DFT results

Compound & Symmetry & System & Theory & Remark & Formation energy [eV] \\
\hline
In$_4$S$_3$Se$_3$ & Cm & neutral In monovacancy (site 1 of 4), 30-atom host supercell, chemical potentials taken from the elemental phases & DFT (r2SCAN) & - & 4.01 \\
NbHf$_2$TiO$_8$ & P1 & neutral O monovacancy (site 3 of 4), 36-atom host supercell, chemical potentials taken from the elemental phases & DFT-PBEsol & - & 5.67 \\
Zn$_4$Ti$_3$Hf & P4/mmm & neutral Hf antisite on the Ti site (site 1 of 2), 32-atom host supercell, chemical potentials taken from the elemental phases & DFT (LDA) & doubtful: it includes the strain energy of another functional's geometry & -0.25 \\
Ba6HfO8 & Fm-3m & neutral Ba interstitial, 30-atom cell, from the pure elements & DFT (r2SCAN) & - & 1.23 \\
Ru5Si3 & P63/mcm & neutral H interstitial, 32-atom cell, Ru-rich & PET-OMat-S (machine-learned potential) & - & -0.12 \\
Ca3In4Ge2 & P31m & neutral In vacancy (9-fold site), 27-atom cell, from the pure elements & DFT-PBEsol & doubtful & 0.32 \\
Hf3Ti2Se10 & P-3m1 & neutral Se vacancy (site 1 of 5), 45-atom cell, from the pure elements & optB88-vdW & doubtful: it includes the strain energy of another functional's geometry & 3.68 \\
Ta$_2$CN & P-3m1 & neutral Ta monovacancy (next to 3 C and 3 N), 32-atom host supercell, chemical potentials taken from the elemental phases & optB88-vdW & doubtful: it includes the strain energy of another functional's geometry & 3.04 \\
Al$_2$Cu$_2$Pd$_2$ZrHf & P-4m2 & neutral Al antisite on the Cu site, 32-atom host supercell, chemical potentials taken from the elemental phases & DFT (r2SCAN) & - & -0.05 \\
Ni2CuSb & Fm-3m & neutral Cu-on-Ni antisite, 32-atom cell, from the pure elements & hybrid DFT (HSE06) & doubtful: it includes the strain energy of another functional's geometry & 0.51 \\
MnTl$_2$NaCl$_6$ & I4/m & neutral Cl monovacancy (next to 1 Mn), 30-atom host supercell, chemical potentials taken from the elemental phases & PET-OMat-S (machine-learned potential) & - & 1.10 \\
Cu$_2$Rh$_3$Y & P6/mmm & neutral Y monovacancy, 36-atom host supercell, chemical potentials taken from the elemental phases & hybrid DFT (HSE06) & doubtful: it includes the strain energy of another functional's geometry & 5.70 \\
AuGeAs$_2$ & I-42d & neutral Au monovacancy, 32-atom host supercell, chemical potentials taken from the elemental phases & BLYP & doubtful: it includes the strain energy of another functional's geometry & -0.27 \\
Mg3RhCu2 & P-3m1 & neutral Mg-on-Cu antisite, 36-atom cell, from the pure elements & DFT (r2SCAN) & - & 0.31 \\
In$_2$YRbCl$_6$ & R3 & neutral interstitial Y, 30-atom host supercell, chemical potentials taken from the elemental phases & MACE-MPA-0 (machine-learned potential) & - & 0.20 \\
CBiO$_3$ & - & neutral C monovacancy in a sheet, 40-atom host supercell, chemical potentials taken from the elemental phases & DFT (r2SCAN) & doubtful & 8.51 \\